DFT results

crystal, space group, case, functional, adsorption energy of H2O by the try's functional [eV]
CuBe2GaS4, I-4, (110) surface, DFT (r2SCAN), -1.47